Calculated properties

GaAs, Cr substituting for Ga, uncharged, 3 unpaired e⁻ | DFT (PBEsol) (remark: rough, as its electronic state depends on the k-points) | on-site force constant of Cr (softest direction) 10.3 eV/Å² | on-site force constant of Cr (intermediate direction) 10.3 eV/Å² | on-site force constant of Cr (stiffest direction) 11.0 eV/Å²
4H-SiC (space group P63mc), Cr on C's site, 4H polytype, quasi-cubic (k) C site, neutral, 2 unpaired electrons, Cr relaxed off the site, like an interstitial beside a vacancy | r2SCAN meta-GGA | on-site force constant of Cr (softest direction) 12.2 eV/Å² | on-site force constant of Cr (intermediate direction) 27.8 eV/Å² | on-site force constant of Cr (stiffest direction) 28.0 eV/Å²